Simulation summary

Task: estimate the r2SCAN+rVV10 result for a free-standing (111) film of 8 cation layers cut from monoclinic (P21/c) HfO2 (with 4 H2O taken up on each face per 49 Å² cell) (remark: not checked against measurements; sensitive to the arrangement of H; the k-mesh can miss a band edge).
Answer: E_vac − E_VBM averaged over both surfaces 6.31 eV, electron affinity averaged over both surfaces 1.69 eV and computed band gap E_g (counting any surface states) 4.62 eV

Task: estimate the HSE06 on r2SCAN+rVV10 geometries result for a vacuum-separated Hf₀.₅Zr₀.₅O₂ (001) slab containing 8 cation layers and constructed from the monoclinic structure (space group P21/c) (alternating Hf and Zr planes, 2 O per surface per 27 Å² cell replaced by 2 F each) (remark: this method missed its lab check; the k-mesh can miss a band edge).
Answer: ionisation energy from the bulk band edge (face with the higher vacuum level) 10.32 eV and bulk-based ionization potential (IP) of the surface with lower E_vac 10.22 eV

Q: What does one-shot HSE06 on r2SCAN+rVV10 orbitals and geometries give for a vacuum-separated ZrO₂ (010) slab containing 2 cation layers and constructed from the monoclinic structure (space group P21/c) (bare surfaces) (remark: this method missed its lab check; it may have no barrier to the lower form; only metastable; the k-mesh can miss a band edge)?
A: The ionisation energy from the bulk band edge (face with the higher vacuum level) is 8.33 eV and the bulk-based ionization potential (IP) of the surface with lower E_vac is 8.29 eV.